Computed values

single gas-phase pair of neutral Na and Sc atoms, lowest electronic state found, relative to the separated-atom limit
functional: scalar-relativistic r²SCAN
remark: not checked against measurements
V(r = 1.5 Å): 8.893 eV
V(r = 1.6 Å): 6.106 eV
V(r = 1.8 Å): 2.992 eV
V(r = 2 Å): 1.468 eV
V(r = 2.2 Å): 0.628 eV
V(r = 2.4 Å): 0.145 eV

a single Pt adatom at a close-packed step of Cu(100)
functional: r²SCAN+rVV10
remark: this method missed its lab check on metal adatoms
adsorption energy at the step foot, relative to the free atom (negative = bound): -5.952 eV